Calculated properties

Within r2SCAN, TaScMg2O6 in R3, no. 146 is found to have a root-mean-square displacement of magnesium along the c axis at 298 K of 0.076 angstrom, a root-mean-square displacement of magnesium perpendicular to the c axis at 298 K of 0.071 angstrom, a root-mean-square displacement of scandium along the c axis at 298 K of 0.064 angstrom, a root-mean-square displacement of scandium perpendicular to the c axis at 298 K of 0.062 angstrom, a root-mean-square displacement of tantalum along the c axis at 298 K of 0.055 angstrom and a root-mean-square displacement of tantalum perpendicular to the c axis at 298 K of 0.054 angstrom.
Zr6C5O in C2/m was studied in r2SCAN, where its formation energy per atom equals -1.38 eV/atom.